Calculated properties

HSE06 on r2SCAN+rVV10 geometries gives a free-standing (001) slab of polar orthorhombic (Pca21) HfO2 with 6 cation layers (polar direction c, strained +1.5% along both in-plane directions, compensating ions added per 27 Å² cell: 1 OH⁻ on the positive side, 1 H⁺ on the negative side) (remark: not checked against measurements; sensitive to the arrangement of H; the k-mesh can miss a band edge) an electron affinity E_vac − EC (bulk EC, surface with positive bound polarization charge) of 1.54 eV and a bulk-referenced electron affinity (negative polarization face) of 1.18 eV.
one-shot HSE06 on r2SCAN+rVV10 orbitals and geometries predicts that a free-standing (111) slab of polar orthorhombic (Pca21) ZrO2 with 5 cation layers (biaxially strained by -1.5%, bare surfaces, polar axis [001]) (remark: not checked against measurements; the k-mesh can miss a band edge) has an electron affinity E_vac − EC (bulk EC, surface with positive bound polarization charge) of 1.45 eV and a bulk-referenced electron affinity (negative polarization face) of 3.42 eV.
one-shot HSE06 on r2SCAN+rVV10 orbitals and geometries gives a free-standing (111) slab of polar orthorhombic (Pca21) Hf0.5Zr0.5O2 with 3 cation layers (polar axis [001], Hf planes alternating with Zr planes, adsorbed F⁻ (positive face) and F on O sites (negative face), each at a coverage of 1 per 45 Å²) (remark: not checked against measurements; the k-mesh can miss a band edge) an electron affinity E_vac − EC (bulk EC, surface with positive bound polarization charge) of 2.65 eV and a bulk-referenced electron affinity (negative polarization face) of 2.27 eV.
r2SCAN+rVV10 gives the 8-cation-layer CeO2(110) slab (fluorite, Fm-3m) in vacuum (4 H2O(ads) per side per cell, cell area 42 Å²) (remark: not checked against measurements; sensitive to the arrangement of H; the k-mesh can miss a band edge) an E_vac − E_CBM(bulk) averaged over both faces of 4.49 eV.
one-shot HSE06 on r2SCAN+rVV10 orbitals and geometries predicts that a freestanding anatase-phase (I41/amd) TiO2 nanosheet with (001) faces and 6 cation layers (+2% in-plane biaxial strain, unpassivated) (remark: not checked against measurements; one-shot gaps come out too wide in this compound; the k-mesh can miss a band edge) has an E_vac − E_CBM(bulk) averaged over both faces of 3.90 eV.